formula & symmetry & system & method & DOS within ~0.2 eV of E$_{F}$ [states/eV per atom] \\
\hline
Ge2 Hf3 & P4/mbm, #127 & (100) surface, d$_{slab}$ = 7.1 Å & r²SCAN & 1.003 \\
ordered PtGe$_{0.5}$Si$_{0.5}$ & - & (100)-oriented film, slab thickness of about 7 Å, indexed in the ordered cell, Ge atoms nearest the surface replaced with Pb & GGA-PBEsol & 0.410 \\